Compound, Symmetry, System, Functional, Remark, Result, experiment
In2SeS, P3m1, "two-dimensional crystal, N = 4 layers", r²SCAN+D3(BJ), doubtful, E_vac − E_CBM 4.95 eV, -
SrAgAs, P63/mmc, "(11-20) surface, thickness t = 4.4 Å", PET-OMat-S (machine-learned potential), -, surface energy γ 0.68 J m-2, -
MgMnGe, -, "thin (001)-oriented layer, ca. 13 Å thick", GGA-PBE, -, electron work function 3.02 eV, -
Ni2Ag3, C2/m, "(100) surface, thickness t = 3.8 Å", DFT-LDA, -, density of states within about 0.2 eV of the Fermi energy 1.275 states/eV per atom; spin polarization near the Fermi level -72.75 %; maximum site-projected spin moment 0.506 Bohr magnetons, -
PtNi2, I4/mmm, "(110) surface, thickness t = 7.5 Å", GGA-PBEsol, -, magnetic moment per atom 0.54 Bohr magnetons per atom, -
RhPd2, -, "thin (0001)-oriented layer, parent-cubic {111} orientation, thickness of about 14 Å, with replacement of the outermost palladium by nickel", GGA-PBE, -, density of states within about 0.2 eV of the Fermi energy 1.898 states/eV per atom; spin polarization near the Fermi level -32.92 %; maximum site-projected spin moment 0.948 Bohr magnetons, -
GeS (germanium monosulfide), -, two-dimensional crystal, PBEsol+D3, -, E_vac − E_CBM 3.49 eV, -
NaCl-type lanthanum antimonide, -, "(110) surface, thickness t = 11.4 Å", GGA-PBEsol, -, calculated bandgap energy 0.00 eV, "bulk LaSb (NaCl type, Fm-3m): band gap 0 eV (a metal, no gap)"
Ta3WN4, P-6m2, "Mo_W, 1-in-4 replacement", SCAN, doubtful: it includes the strain energy of another functional's geometry, energy of substitution -0.65 eV, -
Zr3VO8, Immm, -, PET-OMat-S (machine-learned potential), -, frequency of the lowest Γ-point optical mode (negative values denote imaginary frequencies) -102.3 cm⁻¹, -
HfTiO4 (hafnium titanate), P-421m, "(100) surface, thickness t = 4.7 Å", GGA-PBE, -, E_vac − E_CBM 4.15 eV, -
Al5GaN4P2, P31m, -, PET-OMat-S (machine-learned potential), -, bulk elastic modulus 130 GPa, -